First-principles data

## bare C54-TiSi2(001), F atom (bonded to Ti, and to Ti of the surface; one of 2 alike) of intact adsorbed TiF4, coverage 0.64 per nm²
r²SCAN+rVV10 results
remark: the thin slab distorts; the surface is metastable, as it has a lower form
r(F-Ti): 2.02 Å
bond length between adsorbate F and surface Ti: 1.96 Å
perpendicular height above the outermost heavy atom of the adsorbate-free substrate: 2.0 Å